Calculated properties

NiAl (CsCl prototype), Σ3 (112)[1-10] symmetric tilt grain boundary, Ru on Al site, substituting on the most compressed Al site, one solute atom per 0.80 nm² by r2SCAN meta-GGA (remark: not checked against measurements; the solute has traded sites with a host atom; the solute relaxes over 1 Å off that site) -> segregation energy from a substitutional site in bulk NiAl (negative if bound) -1.01 eV
Mn on the Ni site at the coincidence interface between NiAl(110) and O-terminated α-quartz SiO2(0001), one solute atom per 1.74 nm², matched at 15:8 surface cells, rotated by 30°, SiO2 strained by 2.9% and 0.8% by DFT (PBEsol) (remark: not checked against measurements; an idealized interface, with no sites tried inside the SiO2; the partner has distorted) -> segregation energy from a substitutional site in bulk NiAl (negative if bound) (most stable site) -0.81 eV
P_Ni substitutional defect at the NiAl(110)/Ru(0001) coincidence-lattice interface, substituting for Ni 0.5 Å from the interface plane, one solute atom per 0.93 nm², matched at 8:15 surface cells, rotated by 30°, Ru strained by -0.2% and -2.2% by r2SCAN meta-GGA (remark: not checked against measurements; an idealized interface, with no sites tried inside the Ru; the solute relaxes over 1 Å off that site) -> segregation energy from a substitutional site in bulk NiAl (negative if bound) -1.72 eV
S substituting for Al at the coincidence interface of NiAl(110) with Si-terminated 3C-SiC(111), substituting for Al 1.2 Å from the interface plane, one solute atom per 1.16 nm², matched at 10:14 surface cells, rotated by 10.9°, SiC strained by 1.4% and -0.6% by r2SCAN meta-GGA (remark: not checked against measurements; an idealized interface, with no sites tried inside the SiC) -> segregation energy from a substitutional site in bulk NiAl (negative if bound) -2.02 eV